We ran DD-PBE0 on HSE06 geometries on Bi on Si's site next to C on Si's site in diamond cubic Si [Fd-3m] (charge 0, spin 1/2, about C3v symmetry, nucleus: Si with 4 Si at 2.35 to 2.36 Å, 9.35 Å from the atom with the most spin, mean of 3 alike) and found that its net spin within the atom's Voronoi cell is 0.004 electrons. When the reaction OH* + phenol → OPh* + H2O (surface group's replacement) on (010)-oriented β-Ga₂O₃ with a hydroxylated surface, 5.8 terminal and 5.8 bridge-bonded OH per nm² (1.37 nm² cell) is calculated with r²SCAN+rVV10, the interatomic distance of the newly created Ga-O bond in the reaction product is 1.89 Å. We ran r2SCAN on interstitial N in monoclinic ZrO2 [P21/c] (net spin 1 μB at charge -2 and 0 μB at charge -3) (remark: one charge is never the lowest (negative U)) and found that its mass-weighted structural difference ΔQ = (Σ mi ΔR_i²)^½ between charge states -2 and -3 is 5.47 amu^½ Å and its largest shift in atomic position between the relaxed -2 and -3 charge states is 0.45 Å. We ran r2SCAN on substitutional Mo on the Si site in 3C-SiC (net spin 1 μB at charge +1 and 2 μB at charge 0) (remark: such values missed their lab check) and found that its emission FWHM at 0 K for electron capture in charge state +1 is 0.38 eV and its PL FWHM (0 K, hole capture, initial charge 0) is 0.38 eV. When gaseous WBr3 (name: tungsten tribromide) is calculated with binary-encounter-Bethe (BEB) theory on G0W0 levels//ωB97X-D3(BJ) (remark: not checked against measurements), the total electron-impact ionization cross section at 10 eV is 0.350 Å², the total electron-impact ionization cross section at 12 eV is 1.20 Å², the total electron-impact ionization cross section at 15 eV is 4.49 Å², the total electron-impact ionization cross section at 20 eV is 9.25 Å², the total electron-impact ionization cross section at 30 eV is 14.7 Å² and the total electron-impact ionization cross section at 50 eV is 18.1 Å². When an In atom (bonded to 5 O; 3.82 Å from the defect) at an O vacancy (charge +2; the missing O was bonded to 2 Ga and 1 Zn; nearest metals Zn at 2.1 Å, Ga at 2.3 Å, Ga at 2.9 Å, Ga at 3.0 Å and Zn at 3.7 Å) in non-crystalline In–Ga–Zn oxide with [In]:[Ga]:[Zn] = 1:2:1 is calculated with LAK on r²SCAN geometries (remark: such values missed their lab check, which had only other elements; a learned potential made the glass), the C_Q(¹¹⁵In) is 95 MHz. We ran harmonic transition-state theory on r²SCAN+rVV10//rev-vdW-DF2 on the reaction RuO₄* → RuO₃* + O* on Ru/Si-terminated CsCl-type RuSi(110) precovered with 12.3 O per nm² (0.97 nm² cell) (remark: the same calculation in rev-vdW-DF2 missed its lab check on clean surfaces' barriers; the surface itself rearranges; the layer rearranges into a higher form than its reference, and a lower one may exist; an adsorbed state may be short-lived; the layer has a lower arrangement that the search missed; the barrier may be too high, as the path starts above the reactants' lowest state; the search may have missed a lower arrangement of the layer; may include a further rebuilding of the surface; an earlier saddle may be higher; may be too fast, as any rise to the separated fragments isn't counted) and found that its log10 kf(200 °C) in s⁻¹ is 3.8, its log10 kf(300 °C) in s⁻¹ is 5.4 and its log10 kf(400 °C) in s⁻¹ is 6.5. We ran HSE06 on an N dangling bond (backed by two Si) near the interface of Si3N4 on GaN(1-100) (1.5 Å into the amorphous Si3N4 from interface 1) (remark: one site in one model; shallow levels aren't counted) and found that its preferred charge state in the p-type limit (Fermi level at the GaN VBM) is 1 e and its stable charge state at the CBM of GaN is -1 e. When interstitial Ba in amorphous Si₂N₂O (charge +2, mean over cells' lowest sites) is calculated with r2SCAN (remark: this method missed its lab check; a learned potential made the glass), the nearest-neighbor distance of Ba is 2.59 Å. When the reaction S-S + HBr → S-Br + H-S of one molecule with one S-S bond in amorphous GeS2 (at one 2.06 Å bond picked as typical, with the attacked S bonded to 1 S and 1 Ge, and the leaving S to 1 S and 1 Ge at an angle of 94° to the bond) is calculated with r²SCAN+rVV10 (remark: a learned potential made the glass), the zero-point energy correction to the pre-reaction complex energy (relative to the free gas and the empty glass) is 0.03 eV, the zero-point energy (ZPE) contribution to the transition state energy, referenced to the isolated molecule and the empty glass is 0.07 eV and the zero-point energy correction to the reaction energy (relative to the free gas and the empty glass) is 0.06 eV. When the reaction Ir(cod)Cp(g) + 67/2 H2O2(g) → Ir(s) + 12 CO2(g) + CO(g) + 42 H2O(g) (cod: 1,5-cyclooctadiene) is calculated with r²SCAN+rVV10//rev-vdW-DF2 (remark: this method missed its lab check, putting depositions too far uphill), the electronic energy of reaction is -106.70 eV, the ΔG at 200 °C with each gas at 1 bar is -121.04 eV, the ΔG at 300 °C with each gas at 1 bar is -123.87 eV and the ΔG at 400 °C with each gas at 1 bar is -126.62 eV. When Ru(acac)2(CO)₂(ads) → Ru(acac)2(CO)(ads) + CO(ads) on O-precovered Ru(0001) (7.5 O/nm²) (1.59 nm² cell, acac: acetylacetonate) is calculated with harmonic transition-state theory on optB88-vdW//rev-vdW-DF2 (remark: the same calculation in rev-vdW-DF2 missed its lab check on clean surfaces' barriers; may be too fast, as any rise to the separated fragments isn't counted), the log10 kf(200 °C) in s⁻¹ is 8.9, the log10 kf(300 °C) in s⁻¹ is 9.6 and the log10 kf(400 °C) in s⁻¹ is 10.1. When C on Si's site with added H near the interface of nitrided SiO2 on 4H-SiC(11-20) (0.9 Å into the 4H-SiC from interface 1) is calculated with HSE06 (remark: one site in one model; the passivant doesn't stay bonded at the defect; not checked against measurements), the binding energy with respect to atomic H (positive = exothermic binding), q = +1 → +1 is 4.87 eV, the binding energy with respect to atomic H (positive = exothermic binding), q = 0 → 0 is 2.67 eV, the binding energy relative to an isolated H atom (positive if bound) with the Fermi level at the 4H-SiC valence band maximum is 4.87 eV and the E_bind(H) (isolated-atom reference, exothermic positive, EF at midgap of 4H-SiC) is 3.31 eV. We ran DD-r²SCAN on a Mg-vacancy complex in C [Fd-3m] (net spin 0 μB at charge 0 and 1 μB at charge -1, in a metastable form at charge -1) (remark: may be a broken-symmetry spin state; such values missed their lab check) and found that its emission FWHM at 0 K for electron capture in charge state 0 is 0.26 eV and its PL FWHM (0 K, hole capture, initial charge -1) is 0.27 eV. When CH₃C(CH₂)NC(CH₂)NC(CH₂)CH₃* → CH₃C(CH)NC(CH₂)NC(CH₂)CH₃* + H* on Al/Cu-terminated η2-CuAl(001) (axes b < c < a) is calculated with optB88-vdW//rev-vdW-DF2 (remark: not checked against measurements), the ΔE_rxn (species adsorbed separately) is -0.01 eV. We ran RPBE//rev-vdW-DF2 on adsorbed CH₃CH(CH₃)NCCH₂ on Ni–Si-terminated NiSi(010) (lattice constants ordered b < a < c) (remark: the same calculation in rev-vdW-DF2 missed its lab check on binding energies) and found that its adsorption Gibbs free energy ΔG_ads(T, p) at T = 200 °C and p = 10 Pa, harmonic approximation is 0.04 eV, its adsorption Gibbs free energy ΔG_ads(T, p) at T = 300 °C and p = 10 Pa, harmonic approximation is 0.35 eV and its adsorption Gibbs free energy ΔG_ads(T, p) at T = 400 °C and p = 10 Pa, harmonic approximation is 0.65 eV. When Cl interstitial migration in AlTi₂C [P6₃/mmc] (at the highest saddle for diffusion in three dimensions, Cl next to 3 Ti and 3 Al, host C displaced off the lattice sites) is calculated with r2SCAN (remark: rough, from a coarse k-mesh), the Ω_rel is 15.3 Å3. When Mg at the Σ7 (321)[-111] symmetric tilt grain boundary in fcc Rh (substituting for Rh 3.4 Å from the boundary plane, one solute atom per 0.81 nm²) is calculated with r2SCAN (remark: this method missed its lab check), the solute segregation energy, referenced to a substitutional site in bulk Rh (negative values favour segregation) is -0.16 eV. We ran r2SCAN on Zn₂SnO₄ (P₄₁₂₂):Mo_Sn 12.5%, 1.5×10²¹ cm⁻³ (periodic array of neutral dopants, at the undoped r2SCAN lattice, no spin-orbit coupling) (remark: not checked against measurements) and found that its magnetic moment per dopant atom is 2 μB, its magnetisation projected onto the Mo atom is 1.68 μB and its magnetization on the sites adjacent to Mo is 0.08 μB. When CH₃N adsorbate on D0₂₃-type ZrAl₃(110), Al termination is calculated with optB88-vdW//rev-vdW-DF2 (remark: the same calculation in rev-vdW-DF2 missed its lab check), the formation energy taking CH₄(g), NH₃(g) and H₂(g) as reference states is -0.25 eV. When layered hexagonal (held flat) GaN with As on 2.08% of the anion sites (stress-free, Ga48N47As cell) is calculated with PBEsol (remark: not checked against measurements), the relative energy with respect to the wurtzite phase is 468.9 meV per formula unit. When substitutional Bi on the Si site in Si₂N₂O [Cmc2₁] (charge -2, spin 1/2, about C1 symmetry, nucleus: Bi with 1 O at 2.08 Å and 1 N at 2.24 Å, part of the defect and with the most spin) is calculated with r²SCAN on HSE06 geometries (remark: this charge is never the stable one), the net spin within the atom's Voronoi cell is 0.540 electrons. When an F atom (in F5Mo; bonded to Mo; F-Mo 1.83 Å) of reacted MoF6 (split into F5MoO (with O from the slab, on Zn) and F (on Zn)) on pristine (10-10)-oriented slab of wurtzite-phase ZnO (coverage 0.75 per nm²) is calculated with r²SCAN+rVV10 (remark: other products may be lower), the vertical position with respect to the top non-H surface atom prior to adsorption is 4.4 Å. We ran harmonic transition-state theory on rev-vdW-DF2 on the reaction PtCl2(CO)2* → PtCl2(CO)* + CO* on Si-terminated PtSi(011) (axes b < a < c) precovered with 15.8 Si per nm² (1.58 nm² cell) (remark: this method missed its lab check on clean surfaces' barriers; the surface itself rearranges; an adsorbed state may be short-lived; the search may have missed a lower arrangement of the layer; only an estimate, as no saddle converged; may be too fast, as any rise to the separated fragments isn't counted) and found that its log10 kf(200 °C) in s⁻¹ is 9.5, its log10 kf(300 °C) in s⁻¹ is 10.4 and its log10 kf(400 °C) in s⁻¹ is 11.1. When single Nb atom on freestanding 1H-WSe₂ monolayer with two adjacent Se column vacancies (four Se atoms missing) (where it lands) is calculated with r²SCAN+rVV10, the Bader effective charge of Nb, positive for electron loss is 0.78 e, the Hirshfeld magnetic moment of Nb is 0.02 μB, the total magnetic moment is 1 μB, the minimum Nb–W separation is 2.58 Å and the minimum Nb–Se separation is 2.71 Å. We ran HSE06 on missing O atom near the interface of a HfSiO₄ film on Si(001) (2.7 Å into the amorphous HfSiO4 from interface 1, the upper (001) face of Si against HfSiO4, at a site bonded to 2 Hf + 1 Si) (remark: one site in one model; a metastable level; includes a wider rearrangement of the stack; this method missed its lab check; includes rebonding) and found that its mass-weighted atomic displacement on charge capture or emission, ΔQ (+1/0) is 22.8 amu^½ Å. When an isolated In adatom at the A-type step (square microfacet) of Au(111) is calculated with transition-state theory on PBEsol with r²SCAN+rVV10's prefactor (remark: the same calculation in r2SCAN+rVV10 missed its lab check on barriers; the prefactor is assumed, and may be tenfold off; only a scale, as the barrier is under 3 kT), the Γex per path for step descent at 400 °C is 8.2e+10 s⁻¹. When interstitial Ag in In3AlAs4 [P-43m] (an ordered alloy) is calculated with DD-RSH-CAM + a hydrogenic model with r²SCAN's band mass (remark: a lower state may be missing; spin-orbit coupling matters here, and is left out; less sure for a partly filled d or f shell; this method missed its lab check), the ε(+1/0) − Ev is 1.15 eV and the donor ionization energy (+1/0) is 0.00 eV. We ran r²SCAN+rVV10 on the (0001) face of β-Si₃N₄ (6.0 OH + 6.0 NH per nm²) after adsorption of 5.3 HCl per nm² (1.50 nm² cell) (remark: a rebuilt layer, which a real surface needn't reach; the starting surface has a lower form) and found that its mean net atomic charge (Bader) before modification, surface N that gains 1 added H neighbours is -2.27 e, its average Bader charge on surface N atoms with 1 added H, after surface modification is -1.97 e, its mean interatomic distance, prior to modification, along the N–Si back bonds that stay intact, for surface N binding 1 added H is 1.717 Å and its mean bond distance from surface N carrying 1 added H to its back-bonded Si neighbours, intact bonds, after modification is 1.786 Å. We ran r²SCAN+rVV10//rev-vdW-DF2 on the reaction HfCpCl3* + SiCl3* → HfCpCl2* + SiCl4* on Si-terminated HfSi(210) (axes b < c < a) (remark: this method puts whole depositions too far uphill) and found that its ΔE_rxn (species adsorbed separately) is 1.77 eV. When the band of the antisymmetric Zr-O stretch of OH bonded to In and Zr (mixed with the bend of OH bonded to In and Zr; one mode per cell) at the reacting site after the step O-ZrCl3* + H2O → O-ZrCl2(OH)* + HCl (earlier: ZrCl4 binds at O-H and loses Cl as HCl) on amorphous InGaZnO₄ surface with 6.9 OH groups per nm² (1.2 nm² cell) is calculated with PBEsol (remark: not checked against measurements; one small patch, and a learned potential made the glass; other bonds also changed, which the equation doesn't show; the product may have lower forms), the absolute IR intensity A per cell (E-field perpendicular to the surface) is 8.7 km/mol. When a shorted capacitor of wurtzite Al0.67Sc0.33N (0001) between Ti-ended TiN(111) electrodes (8 cation planes thick, ordered alloy with zigzag chains of the rarer cation, rock-salt TiN strained to fit the film, single domain, with 1/3 O added for each outermost cation at its top interface, polarized toward the top interface, at the interface that the polarization points toward) is calculated with r²SCAN+rVV10 (remark: not checked against measurements; the electrode is strained by up to 5.6%), the interplanar distance from the film's interfacial cation layer to the nearest electrode plane is 2.91 Å, the out-of-plane buckling of the electrode's atomic layer adjacent to the film is 0.24 Å, the total Bader charge in the interface-side half of the electrode slab is 2.61 e/nm², the mean N Bader charge (outermost N sites of the film) is -2.23 e, the mean O Bader charge (outermost O sites of the film) is -1.50 e and the z(outermost N) − z(outermost cations) in the film (z pointing outward) is -0.53 Å.